{"formula": "gaseous Mo(NH2O)(OH)Cl2", "xc": "ωB97M-V//ωB97X-D3(BJ)", "multiplicity of the electronic ground state": 3}
{"formula": "gaseous NiH2⁻", "case": "anion of: nickel dihydride", "xc": "ωB97M-V//ωB97X-D3(BJ)", "2S+1 (ground state)": 2}
{"formula": "gaseous Sn(iPr)(NMe2)2⁺", "case": "cation of: bis(dimethylamido)(isopropyl)tin", "xc": "ωB97M-V//ωB97X-D3(BJ)", "2S+1 (ground state)": 1}
{"formula": "gaseous Ge2⁺", "case": "cation of: digermanium", "xc": "ωB97M-V//ωB97X-D3(BJ)", "2S+1 (ground state)": 4}
{"formula": "gaseous CoO2⁻", "case": "anion of: cobalt dioxide", "xc": "ωB97M-V//ωB97X-D3(BJ)", "2S+1 (ground state)": 5}
{"formula": "gaseous SbHCl⁺", "case": "cation of: chlorohydridoantimony", "xc": "ωB97M-V//ωB97X-D3(BJ)", "2S+1 (ground state)": 1}
{"formula": "gaseous MoEtCl⁻", "case": "rearranged, anion of: chloro(ethyl)molybdenum", "xc": "ωB97M-V//ωB97X-D3(BJ)", "2S+1 (ground state)": 6}
{"formula": "gaseous CuCl2", "xc": "ωB97M-V//PBE0-D3(BJ)", "ground-state 2S+1": 2}